α-cristobalite SiO2 (101) with silanol number αOH = 4.9 nm⁻² (single silanols), N atom (in C10H24N3W; bonded to C and W; one of 2 alike) of the adsorbed product of the step O-H* + W(NtBu)2(NMe2)2 → O-W(NtBu)2(NMe2)* + HNMe2, surface coverage 0.61 nm⁻² | HSE06 ΔSCF on r2SCAN+rVV10 geometries (remark: not checked against measurements; the product may have lower forms) | core-level N 1s binding-energy shift (relative to N bonded to C and W in gaseous W(NtBu)2(NMe2)2): 0.62 eV
Si3N4 on Si(001), N atom (bonded to 3 Si at 1.78 to 1.84 Å; 2.4 Å from the defect's centre; 2.5 Å into the amorphous Si3N4 from the interface) at an N vacancy (charge -1; 3.3 Å into the amorphous Si3N4 from the interface) in a stack | HSE06 ΔSCF (remark: atoms' shifts narrowly missed their lab check; one small model of the interface) | ΔBE(N 1s) vs. the interior mean of defect-free amorphous Si3N4: -0.55 eV
SiO2 on Si3N4, N atom (bonded to 4 Si at 1.79 to 1.83 Å; 1.8 Å from the defect's centre; 5.6 Å into the amorphous Si3N4 from the interface) at a Si dangling bond (backed by three N) (charge +1; 6.4 Å into the amorphous Si3N4 from the interface) in a stack | r2SCAN ΔSCF on HSE06 geometries (remark: atoms' shifts narrowly missed their lab check; one small model of the interface) | change in the same atom's N 1s binding energy on introducing the defect: 2.09 eV
amorphous Al2O3 surface with OH at an areal density of 7.2 nm⁻², N atom (in C6H19AlN3; bonded to 2 C and Al, and to Al of the surface) of reacted Al(NMe2)3 (turned into C6H19AlN3 (with H from the slab, on Al and O)), surface coverage 0.90 nm⁻² | PBEsol ΔSCF on r2SCAN+rVV10 geometries (remark: not checked against measurements; one small patch, and a learned potential made the glass; the surface is metastable, as it has a lower form; other products may be lower) | N 1s binding energy shift relative to N bonded to 2 C and Al in gas-phase Al(NMe2)3: 0.64 eV
Si4O5N2 layer on the (001) surface of silicon, N atom (bonded to 3 Si at 1.74 to 1.79 Å; 2.6 Å from the defect's centre; 0.3 Å into the amorphous Si4O5N2 from the interface) at an O vacancy (charge 0; 2.7 Å into the amorphous Si4O5N2 from the interface) in a stack | HSE06 ΔSCF (remark: atoms' shifts narrowly missed their lab check; one small model of the interface) | ΔBE(N 1s) vs. the interior mean of defect-free amorphous Si4O5N2: -0.68 eV
C in Fd-3m, No. 227, complex of an aluminum substitutional and a nitrogen substitutional (Al_C–N_C), charge 0, atom: N with 3 C at 1.51 Å and 1 Al at 1.76 Å, part of the defect | PBEsol ΔSCF on r2SCAN geometries (remark: such values missed their lab check) | N 1s XPS chemical shift vs. N on the C site (q = +1): -2.31 eV
bare Ru(0001), N atom (in H3N2; bonded to 2 H and N, and to Ru of the surface) of the adsorbed product of the step N2H4 → NHNH2* + H* (N2H4 dissociates at a bond to H), coverage 0.99 per nm² | RPBE ΔSCF on r2SCAN+rVV10 geometries (remark: not checked against measurements; the product may have lower forms) | vacuum-referenced N 1s binding-energy shift (work function of the adsorbate-free surface added) vs. gas-phase N2H4 (N bonded to 2 H and N): -0.59 eV
rocksalt MgO, complex of nitrogen on the oxygen site and the hydrogen interstitial (N_O–H_i), charge 0, atom: N with 1 H at 1.01 Å and 6 Mg at 2.10 to 2.21 Å, part of the defect | HSE06 ΔSCF on r2SCAN geometries (remark: such values missed their lab check) | N 1s XPS chemical shift vs. N on the O site (q = -1): 2.85 eV
bare TiN (100) substrate, N atom (bonded to N and C, and to Ti of the surface) of intact adsorbed benzotriazole, surface coverage 0.86 nm⁻² | RPBE ΔSCF on r2SCAN+rVV10 geometries (remark: not checked against measurements) | core-level N 1s binding-energy shift (relative to N bonded to N and C in gaseous benzotriazole, after adding the adsorbate-free surface's work function): -3.17 eV
bare Rh(111) slab, N atom (in C2H6N; bonded to 2 C, and to 2 Rh of the surface) of the adsorbed product of the step Hf(NMe2)4 → Hf(NMe2)3* + NMe2*, surface coverage 1.01 nm⁻² | r2SCAN ΔSCF on r2SCAN+rVV10 geometries (remark: not checked against measurements; the product may have lower forms) | N 1s CLS (reference: N bonded to 2 C and Hf in gaseous Hf(NMe2)4, adsorbate-free surface WF added): 0.60 eV | N 1s core-electron binding-energy shift excluding final-state relaxation, relative to N coordinated by 2 C and Hf in gas-phase Hf(NMe₂)₄, once the work function of the surface without adsorbates is added: 3.51 eV | final-state (screening) part of the N 1s shift (relative to N bonded to 2 C and Hf in gaseous Hf(NMe2)4, after adding the adsorbate-free surface's work function): -2.91 eV
diamond cubic Si in Fd-3m, N on Si's site next to Sn on Si's site, charge +1, atom: N with 3 Si at 1.96 Å and 1 Sn at 2.41 Å, part of the defect | HSE06 ΔSCF on r2SCAN geometries (remark: such values missed their lab check; one k-point can split like atoms by about 0.3 eV) | N 1s XPS chemical shift vs. N on the Si site (q = -1): 1.82 eV
bare W(110) slab, N atom (bonded to 3 C, and to W of the surface; one of 2 alike) of intact adsorbed 1,3-dimethylimidazol-2-ylidene, surface coverage 0.88 nm⁻² | PBEsol ΔSCF on r2SCAN+rVV10 geometries (remark: not checked against measurements) | core-level N 1s binding-energy shift (relative to N bonded to 3 C in gaseous IMe, after adding the adsorbate-free surface's work function): -0.70 eV